Computed values

formula & space group & theory & result \\
\hline
Ti$_2$Mo$_5$S$_{13}$(0001) surface & P6$_3$/m & DFT (r2SCAN) & r²SCAN adsorption energy of H -0.38 eV; r²SCAN adsorption energy of S -1.40 eV; r²SCAN adsorption energy difference ΔE_H* − ΔE_S* 1.02 eV \\
RhPdGe$_2$(100) surface & P2$_1$/c & DFT (r2SCAN) & r²SCAN adsorption energy of H -0.22 eV; r²SCAN adsorption energy of CO -0.56 eV; r²SCAN adsorption energy difference ΔE_H − ΔE_CO 0.33 eV \\
ZrNi$_2$Si$_2$(103) surface & I4/mmm & DFT (r2SCAN) & r²SCAN adsorption energy of H -0.29 eV \\